First-principles data

SnMnCaO₄ (Pmc2₁, #26) was studied in r²SCAN+U, where its calculated band gap equals 1.44 eV.